[DFT-PBEsol] triclinic CaTiSiGeO7 (P1): hole effective mass mh* harmonically averaged over directions = 2.382 m_e
[TM] InGa3P2Sb2 (Cmm2), Cmm2 order (remark: doubtful: the gap is so narrow that the bands may be crossed or inverted): calculated energy gap = 0.04 eV
[DFT (r2SCAN)] orthorhombic NbZr2C2 (Immm): calculated energy gap = 0.00 eV
[PET-OMat-S (machine-learned potential)] cubic Ta3TiMn8Ga4 (Pm-3m) (remark: without LO-TO splitting): highest Γ-point phonon frequency = 281 cm-1